Calculated properties

the RPA on formation and cohesion (on PBEsol's orbitals) predicts that Be₂MgN₂ (space group P-3m1, No. 164) has a formation energy E_f at the RPA level of -1.18 eV atom⁻¹ and a cohesive energy in the random-phase approximation of 4.66 eV atom⁻¹.
the RPA on formation and cohesion (on PBE's orbitals) gives rock-salt cerium nitride a formation energy E_f at the RPA level of -1.65 eV atom⁻¹. Experimentally, it has a formation enthalpy of -78 kcal/mol (298 K).
the RPA on formation and cohesion (on PBEsol's orbitals) predicts that Laves phase CsBi2 (space group Fd-3m) has a formation energy E_f at the RPA level of -0.36 eV atom⁻¹ and a cohesive energy in the random-phase approximation of 2.25 eV atom⁻¹.
the RPA on formation and cohesion (on PBEsol's orbitals) predicts that La₂Be₂O₅ (lanthanum beryllate) (space group C2/c, No. 15) has a formation energy E_f at the RPA level of -3.31 eV atom⁻¹.